Simulation summary

1. ZrSnO4 (P2/c), (11-1) surface: r2SCAN+rVV10 γ_surf 1.54 J m⁻²
2. orthorhombic Mg2CdTeSe2 (#36), (100)-oriented surface: r2SCAN+rVV10 γ_surf 0.44 J m⁻²
3. hexagonal InAl2N3 (#186), (10-10)-oriented surface: r2SCAN γ_surf 1.60 J m⁻²
4. monoclinic FeGaO4 (#14), (10-2)-oriented surface: r2SCAN γ_surf 1.36 J m⁻²
5. cubic PrPtBi (#216), (331)-oriented surface: r2SCAN+rVV10 γ_surf 1.37 J m⁻²
6. Li2BaSrH6 (P4/mmm), (201) surface: r2SCAN γ_surf 0.67 J m⁻²
7. hexagonal Ho4Tl5 (#193), (0001)-oriented surface: r2SCAN (remark: perhaps lowered by a distortion) γ_surf 0.86 J m⁻²
8. tetragonal Ni8Si (#139), (301)-oriented surface: PBEsol γ_surf 2.24 J m⁻²
9. cubic YMgFe4 (#216), (311)-oriented surface: r2SCAN γ_surf 1.59 J m⁻²
10. orthorhombic Y2ThCo (#62), (021)-oriented surface: r2SCAN γ_surf 1.13 J m⁻²
11. Ni2ZnSi2 (P-3m1), (02-21) surface, no spin: r2SCAN γ_surf 1.51 J m⁻²
12. SrTiO3 (R-3), (11-20) surface: r2SCAN γ_surf 0.66 J m⁻²
13. tetragonal Y3Si2 (#127), (221)-oriented surface: r2SCAN γ_surf 1.26 J m⁻²
14. orthorhombic ZrTi2N (#65), (100)-oriented surface: r2SCAN γ_surf 1.97 J m⁻²
15. rhombohedral BiFe(BO3)2 (#148), (10-14)-oriented surface: r2SCAN+U γ_surf 0.56 J m⁻²
16. triclinic lithium metavanadate (LiVO3) (#2), (010)-oriented surface: r2SCAN γ_surf 0.38 J m⁻²